Simulation summary

compound, space group, theory, volume per atom [Å³ per atom]
GaCu4La, Cmmm, r²SCAN, 16
LiCaAl2Si2, P63/mmc, GGA-PBEsol, 20